Calculated properties

Within HSE06 hybrid DFT, AgCu2AsS4 in #42 is found to have a calculated electronic band gap of 1.31 eV. the Au-Zn compound AuZn in #198 was studied in vdW-DF3-opt1 (remark: doubtful), where its electronic density of states near the Fermi level (within about 0.2 eV) equals 0.250 states/eV per atom. A 2D form of copper iodide CuI in #164 (1 layer) was studied in rVV10, where its VBM depth below vacuum equals 4.92 eV. As measured, CuI (F-43m) has an ionisation energy of 6 eV (photoemission threshold). Within GGA-PBEsol, the (0 1 0) surface plane of Pd-Au-In compound PdAu3In in #63 (10.7 Å film) is found to have a calculated electronic band gap of 0.00 eV. Within DFT-LDA, a neutral As-on-Ga antisite (site 3 of 3) in Ga5Al2As7 in Imm2 (28-atom cell, from the pure elements) (remark: doubtful: it includes the strain energy of another functional's geometry) is found to have a formation energy of 1.88 eV. AgSi2Bi2As in #9 was studied in GGA-PBEsol, where its formation energy from the elements equals 0.28 eV per atom. the hafnium zirconium carbide Hf2Zr2C3 in #2 was studied in MS-B86bl (remark: doubtful: it includes the strain energy of another functional's geometry), where its formation energy from the elements equals -0.89 eV per atom. Within r2SCAN+SOC, the Ta-Pt compound TaPt8 in #139 is found to have an electronic density of states near the Fermi level (within about 0.2 eV) of 0.823 states/eV per atom. Within HISS, the (0 1 0) surface plane of strontium iron niobium oxide Sr2FeNbO6 in #14 (8.3 Å film) (remark: not the ground state) is found to have an electron affinity (EA) of 3.52 eV. the Fe-Sn compound Fe3Sn in #221 was studied in DFT-LDA, where its calculated electronic band gap equals 0.00 eV. Within HISS, the (1 1 0) surface plane of Mg-Zn-In compound Mg3Zn2In in #123 (4.6 Å film) is found to have a calculated electronic band gap of 0.00 eV. Within EAM (force field), TaPt in P4/nmm (remark: doubtful: it relaxed to a cell whose proportions differ from the given one's by over 8%) is found to have an average volume per atom of 17.2 Å^3/atom.